According to r2SCAN+rVV10, a free-standing (110) film of 10 cation layers cut from zinc blende (F-43m) ZnO (indexed on a 4.5 × 4.5 × 4.5 Å cell, 2×2 cell, with 3 H2O taken up on each face per 58 Å² cell) (remark: not checked against measurements) has an energy with respect to bulk wurtzite (P63mc) and gas-phase H₂O at 0 K of 45.8 meV per cation and an energy of the parent crystal relative to bulk wurtzite (P63mc) of 17.1 meV per cation.